DFT results

| formula | space group | functional | result |
|---|---|---|---|
| Sr2ZnGaN | P21/m, no. 11 | r²SCAN | electrons per atom (filled shells, Zn 3d) 9.9; band centre from the Fermi level (filled shells, Zn 3d) -7.06 eV; electrons per atom (filled shells, Ga 4s) 1.7; band centre from the Fermi level (filled shells, Ga 4s) -5.66 eV; electrons per atom (filled shells, Ga 4p) 2.9; band centre from the Fermi level (filled shells, Ga 4p) -1.16 eV |
| AgAuF2 | R-3m, no. 166 | r²SCAN | mean Bader charge (Ag) 0.77 e; mean Bader charge (Au) 0.56 e; mean Bader charge (F) -0.66 e |
| HoYSe2Br2 | Pmm2, no. 25 | r2SCAN+rVV10 | hole mass (along a) 0.43 m_e; hole mass (along b) 0.69 m_e |
| K2PtPaO6 | Fm-3m, no. 225 | r²SCAN | volume 14.1 Å³ per atom |